Simulation summary

Compound & Space group & Method & Mean electron mass [m_e] \\
\hline
orthorhombic Sr$_{2}$CdBiSb & Cmc2$_{1}$, no. 36 & GLLB-SC & 0.06 \\